Calculated properties

Mo3ReS8 [P-6m2] by r2SCAN+rVV10 => DOS within ~0.4 eV of E_F 0.240 states/eV per atom
Ca2ZnGe [Fmmm] by WC => DOS within ~0.4 eV of E_F 0.448 states/eV per atom
Fe6CoPt5 [P4/mmm], using the Fe6CoNi5 cell parameters by LDA (remark: doubtful) => DOS within ~0.4 eV of E_F 1.303 states/eV per atom, spin polarization ratio near the Fermi energy 5.36 %, maximum site-projected spin moment 1.557 μ_B
HfV4C3 [P63/mmc], at 2.5 GPa by r2SCAN => DOS within ~0.4 eV of E_F 0.654 states/eV per atom
TaNb5C6 [R32], P = 3 GPa by LDA => DOS within ~0.4 eV of E_F 0.754 states/eV per atom
ordered Ta0.75Nb0.25Ni2 [P3m1], +1.5% shear deformation between [0001] and [1-100] by PBEsol => DOS within ~0.4 eV of E_F 1.261 states/eV per atom, strain energy 0.741 meV/atom, shear component of the stress tensor 1.258 GPa
NbTi2MoS8 [P-6m2], using the NbW2MoS8 cell parameters by PBE+D3(BJ) => DOS within ~0.4 eV of E_F 0.384 states/eV per atom
ZrTi2VS8 [P2/m] by PBEsol => DOS within ~0.4 eV of E_F 0.348 states/eV per atom, spin polarization ratio near the Fermi energy 41.43 %, maximum site-projected spin moment 0.716 μ_B